{"compound": "AgCd2AlS4", "space_group": "#121", "system": "(100) facet, 11.5 Å film", "method": "r2SCAN meta-GGA", "specific surface energy [J m-2]": 0.70}
{"compound": "Ag2CrGaF8", "space_group": "#65", "system": "(010) facet, 11.4 Å film", "method": "r2SCAN meta-GGA", "specific surface energy [J m-2]": 0.14}
{"compound": "gallium(II) oxide (GaO)", "space_group": "#71", "system": "(010) facet, 9.9 Å film", "method": "HISS", "remark": "doubtful: it includes the strain energy of another functional's geometry", "specific surface energy [J m-2]": 0.56}
{"compound": "FePt2Ni6", "space_group": "#12", "system": "(001) facet, 21.6 Å film", "method": "GGA-PBEsol", "specific surface energy [J m-2]": 2.59}
{"compound": "Nb4CoAs", "space_group": "P4/mcc", "system": "(101) surface, 5.9 Å film", "method": "vdW-DF-C09", "remark": "doubtful: it includes the strain energy of another functional's geometry", "specific surface energy [J m-2]": 2.56}
{"compound": "GdTiO3", "space_group": "Pnma", "system": "(001) surface, 8.0 Å film", "method": "MACE-MPA-0 (machine-learned potential)", "specific surface energy [J m-2]": 1.10}
{"compound": "CaLa4N4", "space_group": "#87", "system": "(001) facet, 7.9 Å film", "method": "HSE06 hybrid DFT", "remark": "doubtful: it includes the strain energy of another functional's geometry", "specific surface energy [J m-2]": 0.59}
{"compound": "Ba2PdCuP2", "space_group": "#187", "system": "(11-20) facet, 6.2 Å film", "method": "GGA-PBEsol", "specific surface energy [J m-2]": 0.90}
{"compound": "Mg3Zn2", "space_group": "#71", "system": "(100) facet, 4.4 Å film", "method": "HSE03", "remark": "doubtful: it includes the strain energy of another functional's geometry", "specific surface energy [J m-2]": 0.76}
{"compound": "B4P2AsSb", "space_group": "R3m", "system": "(11-20) surface, 6.7 Å film", "method": "PET-OMat-S (machine-learned potential)", "specific surface energy [J m-2]": 1.26}
{"compound": "MgAg2GeO4", "space_group": "#82", "system": "(100) facet, 7.5 Å film", "method": "MACE-MPA-0 (machine-learned potential)", "specific surface energy [J m-2]": 0.87}
{"compound": "Sc3RuPt2", "space_group": "#164", "system": "(10-10) facet, 7.9 Å film", "method": "PET-OMAD-S (machine-learned potential)", "specific surface energy [J m-2]": 1.72}
{"compound": "CoNiSn4", "space_group": "#166", "system": "(11-20) facet, 4.3 Å film", "method": "DFT-LDA", "remark": "doubtful: it includes the strain energy of another functional's geometry", "specific surface energy [J m-2]": 1.05}
{"compound": "HfCoNiIn", "space_group": "#216", "system": "(110) facet, 4.4 Å film", "method": "HSE06 hybrid DFT", "remark": "doubtful: it includes the strain energy of another functional's geometry", "specific surface energy [J m-2]": 1.95}
{"compound": "ScSe2", "space_group": "C2/m", "system": "(001) surface, 10.4 Å film", "method": "r²SCAN+rVV10", "specific surface energy [J m-2]": 0.48}
{"compound": "Ba3Al4", "space_group": "#71", "system": "(100) facet, 11.4 Å film", "method": "PET-MAD-S 1.6 (machine-learned potential)", "specific surface energy [J m-2]": 0.71}
{"compound": "MnFeAl", "space_group": "#107", "system": "(110) facet, 9.4 Å film", "method": "HSE06 hybrid DFT", "remark": "doubtful: it includes the strain energy of another functional's geometry", "specific surface energy [J m-2]": 1.82}
{"compound": "Pd5Au2Zn2", "space_group": "#12", "system": "(010) facet, 4.0 Å film", "method": "MACE-MPA-0 (machine-learned potential)", "specific surface energy [J m-2]": 1.21}
{"compound": "Ti3MoC3", "space_group": "#63", "system": "(001) facet, 8.6 Å film", "method": "BEEF-vdW", "remark": "doubtful: it includes the strain energy of another functional's geometry", "specific surface energy [J m-2]": 1.74}
{"compound": "Y2AgSe", "space_group": "#63", "system": "(110) facet, 7.8 Å film", "method": "GGA-PBEsol", "specific surface energy [J m-2]": 1.24}
{"compound": "Mg2AgGaS4", "space_group": "#121", "system": "(100) facet, 14.2 Å film", "method": "SevenNet-0 (machine-learned potential)", "specific surface energy [J m-2]": 0.81}
{"compound": "baryte (barium sulphate)", "system": "(001) facet, 3.6 Å film", "method": "HSE06 hybrid DFT", "specific surface energy [J m-2]": 0.36}
{"compound": "Ta6WMo5", "space_group": "#71", "system": "(001) facet, 20.3 Å film", "method": "r²SCAN+SOC", "remark": "doubtful: it includes the strain energy of another functional's geometry", "specific surface energy [J m-2]": 2.88}
{"compound": "SrPtH4", "space_group": "#71", "system": "(001) facet, 3.5 Å film", "method": "GGA-PBEsol", "specific surface energy [J m-2]": 0.32}